{"formula": "(001) NaCr2Tc4O5F13 surface", "sg": "C2, no. 5", "xc": "r2SCAN+U", "surface energy [J/m²]": 1.14}
{"formula": "(110) Sc3HfH8 surface", "sg": "Cmmm, no. 65", "xc": "r²SCAN", "surface energy [J/m²]": 1.09}
{"formula": "(011) ZrTiCr2Ge2 surface", "sg": "Pmc21, no. 26", "xc": "r²SCAN", "surface energy [J/m²]": 1.88}
{"formula": "Mo3Mn", "sg": "Pm-3n", "case": "(110) surface", "xc": "r²SCAN", "surface energy [J/m²]": 2.91}
{"formula": "(110) NaBa2IrO6 surface", "sg": "Fm-3m, no. 225", "xc": "r²SCAN", "surface energy [J/m²]": 0.74}
{"formula": "(112) Fe5PdSb4 surface", "sg": "Cm, no. 8", "xc": "r²SCAN", "surface energy [J/m²]": 0.45}
{"formula": "(11-23) Ti2Cu3Al surface", "sg": "P63/mmc, no. 194", "xc": "r²SCAN", "surface energy [J/m²]": 2.05}
{"formula": "(102) CoZn surface", "sg": "Pnma, no. 62", "xc": "GGA-PBEsol", "surface energy [J/m²]": 1.76}
{"formula": "(211) TaNb4Fe4Si4 surface", "sg": "I4/m, no. 87", "xc": "r²SCAN", "surface energy [J/m²]": 2.63}
{"formula": "(100) Sc3AlO surface", "sg": "Pm-3m, no. 221", "xc": "r²SCAN", "surface energy [J/m²]": 1.31}
{"formula": "NaCuTe", "sg": "P4/nmm", "case": "(112) surface", "xc": "r2SCAN+rVV10", "surface energy [J/m²]": 0.40}
{"formula": "(11-1) pseudowollastonite-type barium germanate surface", "sg": "C2/c, no. 15", "xc": "r²SCAN", "surface energy [J/m²]": 0.59}
{"formula": "(210) Mn3Co surface", "sg": "P42/mnm, no. 136", "xc": "r²SCAN", "surface energy [J/m²]": 1.87}
{"formula": "(111) SrLa5Ni2N6 surface", "sg": "P4/mmm, no. 123", "xc": "r²SCAN", "surface energy [J/m²]": 0.86}
{"formula": "(310) Fe13Sn3 surface", "sg": "Pm-3m, no. 221", "xc": "r²SCAN", "surface energy [J/m²]": 1.76}
{"formula": "(111) Ca4Lu2Mn3Al9 surface", "sg": "C2, no. 5", "xc": "r²SCAN", "surface energy [J/m²]": 1.17}